r²SCAN+rVV10 run on Ru(0001), with a full layer of H in fcc hollows, Hf atom (in a molecule with no bond to the surface; bonded to 4 I) of intact adsorbed HfI4, coverage 0.99 per nm² finished: shortest Hf–I bond = 2.66 Å, largest bond length d(Hf–I) = 2.67 Å, height z (z = 0 at the top heavy atom of the adsorbate-free surface) = 4.9 Å